First-principles data

Within PBEsol, SbTeTi2 (P-6m2, hexagonal) is found to have a formation energy from the elements of -0.57 eV atom⁻¹.

Within r2SCAN+rVV10, Ba2TiS4 (barium titanium sulfide) (Pnma, orthorhombic) is found to have a formation energy from the elements of -2.14 eV atom⁻¹.

Within r2SCAN+rVV10, Rh2CuSb (rhodium copper antimonide) (Fm-3m, cubic) is found to have a formation energy from the elements of -0.31 eV atom⁻¹.

CsO6Se2Y (Pa-3, cubic) was studied in r2SCAN, where its formation energy from the elements equals -1.93 eV atom⁻¹.

Within PBEsol, SrWO3 (Pm-3m) is found to have a formation energy from the elements of -2.46 eV atom⁻¹.

Tl2ICl (P4/mmm) was studied in r2SCAN+rVV10, where its formation energy from the elements equals -0.95 eV atom⁻¹.

Ca3K2O10Si3 (P-1, triclinic) was studied in r2SCAN, where its formation energy from the elements equals -3.07 eV atom⁻¹.

AcRu2As2 (actinium ruthenium arsenide) (I4/mmm, tetragonal) was studied in r2SCAN, where its formation energy from the elements equals -0.84 eV atom⁻¹.